Simulation summary

Na2YScS4 (space group P2/m)
functional: HSE
hole effective mass (harmonic mean over directions): 0.528 m_0
polycrystalline shear modulus in the Voigt-Reuss-Hill approximation: 34.09 GPa
Young's modulus (Voigt–Reuss–Hill average): 83.82 GPa
highest Gamma-point phonon wavenumber of the calculated cell: 314.7 cm⁻¹
polycrystalline Poisson's ratio ν (Hill average): 0.229
longitudinal acoustic velocity (polycrystalline average): 5.703 km/s

TiZr2Sb (space group P4/mmm)
functional: GGA-PBEsol
frequency of the lowest Γ-point optical mode (negative values denote imaginary frequencies): 151.8 cm⁻¹

LaAuTe (space group P4/nmm)
functional: PBEsol+D3(BJ)
remark: doubtful: it includes the strain energy of another functional's geometry
heat of formation: -1.03 eV atom⁻¹

wurtzite BeS (space group P63mc), at 4.5 GPa
functional: r²SCAN
mean atomic volume: 13.9 Å^3/atom

InMg2Rh3 (space group P4/mmm)
functional: r²SCAN
phonon resistivity ρph perpendicular to c at room temperature: 4.392 μΩ·cm
c-axis electron-phonon resistivity at room temperature: 5.457 μΩ·cm
EPC constant λ: 0.144
electron MFP at room temperature: 23.30 nm

Sc2CH2 (space group P-3m1), +0.5% biaxial strain in the (0001) plane
functional: HSE
remark: without LO-TO splitting
highest Γ-point phonon frequency: 1178 cm⁻¹

FeRuTiGe (space group F-43m)
functional: HISS
theoretical band gap Eg: 1.71 eV

ordered Al0.5Ga0.5Se (space group Cm)
functional: PET-OMat-S+D3(BJ) (machine-learned potential)
frequency of the lowest Γ-point optical mode (negative values denote imaginary frequencies): 50.91 cm⁻¹